Simulation summary

We ran r2SCAN+D3(BJ)-ATM on V_Ti (q = 0) (next to 3 Ti, 12 Zn and 1 Zr) in ordered Zr0.25Ti0.75Zn2 in No. 156 (36-atom cell) and found that its density of states within about 0.4 eV of the Fermi level is 0.475 states/eV per atom, its spin polarisation near the Fermi level is -3.60 %, its net spin moment of the cell is 13.73 μB and its largest spin moment on one atom is 1.358 μB.

When Co12Mo2TaW in No. 187 is calculated with PBEsol, the density of states within about 0.4 eV of the Fermi level is 0.899 states/eV per atom, the spin polarisation near the Fermi level is -1.99 % and the largest spin moment on one atom is 0.226 μB.

We ran PBEsol on Mn5Nb6Ru in No. 71 and found that its density of states within about 0.4 eV of the Fermi level is 0.660 states/eV per atom, its shear modulus (Hill average) is 91.77 GPa, its Young's modulus (Hill average) is 244.5 GPa, its Poisson's ratio (Hill average) is 0.332, its longitudinal speed of sound in a polycrystal is 6.329 km/s and its transverse speed of sound in a polycrystal is 3.172 km/s.

When Hg substituting for Al (4-fold site) in La2ScPt4Al3 in C222 (1 in 9) is calculated with BEEF-vdW, the density of states within about 0.4 eV of the Fermi level is 0.753 states/eV per atom.

We ran PBEsol on As3P2SbSc3Y3 in No. 8 and found that its density of states within about 0.4 eV of the Fermi level is 0.159 states/eV per atom, its shear modulus (Hill average) is 52.07 GPa, its Young's modulus (Hill average) is 129.8 GPa, its highest zone-centre vibration of the computed cell is 314.2 cm⁻¹, its energy of mixing from Sc6P2As3Sb and Y6P2As3Sb in the C2/m structure is 27.05 meV/atom and its Poisson's ratio (Hill average) is 0.246.

We ran PBEsol on a neutral Sr vacancy in Sr2CoPtN in P4/mmm (30-atom cell) and found that its density of states within about 0.4 eV of the Fermi level is 0.556 states/eV per atom.

We ran N12 on VRu2Zn in Fm-3m and found that its density of states within about 0.4 eV of the Fermi level is 0.846 states/eV per atom.

We ran OFR2 on Al2CaPd4Y in No. 187 and found that its density of states within about 0.4 eV of the Fermi level is 0.497 states/eV per atom.

We ran rev-vdW-DF2 on Pb_In in Cu3Au-type InPt3 (12.5% Pb) and found that its density of states within about 0.4 eV of the Fermi level is 0.667 states/eV per atom.

We ran vdW-DF3-opt1 on a neutral N interstitial in NbMoPt14 in P4/mmm (32-atom cell) and found that its density of states within about 0.4 eV of the Fermi level is 0.844 states/eV per atom.

When BaLa5Sb6 in No. 12 is calculated with BLYP, the density of states within about 0.4 eV of the Fermi level is 0.563 states/eV per atom.

When Fe6GeSiSn in No. 174 is calculated with WC, the density of states within about 0.4 eV of the Fermi level is 0.790 states/eV per atom, the spin polarisation near the Fermi level is -68.09 %, the largest spin moment on one atom is 2.277 μB and the energy of mixing from Fe6SiGe2 and Fe6SiSn2 in the P-62m structure is 7.174 meV/atom.

When Pt_Nb in A15 AuNb3 (1 in 24) is calculated with PBEsol, the density of states within about 0.4 eV of the Fermi level is 1.055 states/eV per atom.

We ran PBEsol on Sc_Zr (site 2 of 2) in Hf4N8Zr3 in No. 12 (1 in 6) and found that its density of states within about 0.4 eV of the Fermi level is 0.202 states/eV per atom.

When N_i (q = 0) in CrN6Ti4V in No. 12 (24-atom cell) is calculated with HSE06, the density of states within about 0.4 eV of the Fermi level is 0.241 states/eV per atom, the spin polarisation near the Fermi level is -14.35 %, the net spin moment of the cell is 7.721 μB and the largest spin moment on one atom is 2.276 μB.

When divanadium trioxide in No. 148 is calculated with TM (remark: doubtful: the cells may be in different spin or electronic states, so their differences needn't come from the stated change), the density of states within about 0.4 eV of the Fermi level is 0.625 states/eV per atom and the spin polarisation near the Fermi level is 16.24 %.

We ran SOGGA on a neutral H interstitial in La6IrP2Se3 in P-1 (36-atom cell) and found that its density of states within about 0.4 eV of the Fermi level is 0.494 states/eV per atom.

When BRu6Sc2 in No. 225 is calculated with SOGGA, the density of states within about 0.4 eV of the Fermi level is 1.275 states/eV per atom.

When an isolated sheet of Se2SnTe4W2 is calculated with r2SCAN+rVV10 (remark: doubtful), the density of states within about 0.4 eV of the Fermi level is 0.366 states/eV per atom.

When V_Ru (q = 0) in CFeHfRu2 in No. 123 (30-atom cell) is calculated with rSCAN, the density of states within about 0.4 eV of the Fermi level is 0.456 states/eV per atom, the spin polarisation near the Fermi level is -6.87 %, the net spin moment of the cell is 4.533 μB and the largest spin moment on one atom is 1.513 μB.

When In_Mg in Au2MgY in No. 194 (1 in 8) is calculated with HSEsol, the density of states within about 0.4 eV of the Fermi level is 0.427 states/eV per atom.

We ran r2SCAN on Sn_Si (9-fold site) in BaRh6Si4 in No. 187 (25% Sn) and found that its density of states within about 0.4 eV of the Fermi level is 0.360 states/eV per atom.

We ran HSE06 on Nb2TaTiZn12 in No. 139 and found that its density of states within about 0.4 eV of the Fermi level is 0.350 states/eV per atom.

We ran HSE06 on V_Ag (q = 0) (next to 8 Ag, 3 Mg and 1 Y) in Ag6MgY in No. 12 (32-atom cell) and found that its density of states within about 0.4 eV of the Fermi level is 0.345 states/eV per atom.

We ran HSE06 on a neutral Sn interstitial in Zr5Sn3S in P63/mcm (36-atom cell) (remark: doubtful: the average over energy may be far from the value at the Fermi level itself, and can even change the other way) and found that its density of states within about 0.4 eV of the Fermi level is 0.361 states/eV per atom.

When Si_Al (next to 6 Al, 3 Mo and 3 Nb) in Al2C2Mo3Nb in No. 156 (1 in 8) is calculated with r2SCAN-L, the density of states within about 0.4 eV of the Fermi level is 0.555 states/eV per atom.

When Cd_Ru in WC-type ruthenium monoboride (1 in 18) is calculated with PBEsol, the density of states within about 0.4 eV of the Fermi level is 0.359 states/eV per atom.

When C_As in AlAsIn3N3 in No. 6 (1 in 4) is calculated with HSE06 (remark: doubtful: the cells may differ in a second way, such as a distortion that only some of them made, so their differences needn't come from the stated change), the density of states within about 0.4 eV of the Fermi level is 0.065 states/eV per atom.

We ran LDA on HfS2SnTe2 in No. 156 and found that its density of states within about 0.4 eV of the Fermi level is 0.360 states/eV per atom.

When AuCs2O4Pd in No. 38 is calculated with r2SCAN, the density of states within about 0.4 eV of the Fermi level is 0.548 states/eV per atom.

We ran r2SCAN on B_C (site 4 of 6) in C6Ge2Si5Sn3 in No. 1 (1 in 12) and found that its density of states within about 0.4 eV of the Fermi level is 0.049 states/eV per atom.

We ran r2SCAN on CuLi4Ni7 in No. 6 and found that its density of states within about 0.4 eV of the Fermi level is 0.784 states/eV per atom, its spin polarisation near the Fermi level is -55.00 %, its largest spin moment on one atom is 0.601 μB and its energy of mixing from Ni7Cu5 and Ni7Li5 in the Pmm2 structure is -13.17 meV/atom.